Simulation summary

The (11-20) surface of Ge3C in P-6m2 (thickness t = 3.6 Å) was studied in GGA-PBE (remark: doubtful), where its average DOS within approximately ±0.2 eV of the Fermi level equals 0.393 states/eV per atom.